Simulation summary

When AgLiTaNbO6 (R3) is calculated with DFT-PBEsol (remark: doubtful: it includes the strain energy of another functional's geometry), the formation energy is -2.34 eV/atom.